{"formula": "2H-SiC", "case": "started as wurtzite", "xc": "DFT (r2SCAN)", "remark": "doubtful: it includes the strain energy of another functional's geometry", "E − E(R3m) [meV/atom]": 3.99}